DFT results

crystal; symmetry; case; method; remark; formation energy at the VBM for charge state 0 [eV]; formation energy at the VBM for charge state -1 [eV]
BaAgSeF; P4/nmm; Se-on-F antisite defect (Se_{F}), in the growth limit that most favours this defect; r²SCAN with HSE06 band edges; further charges may be stable; 2.58; 3.34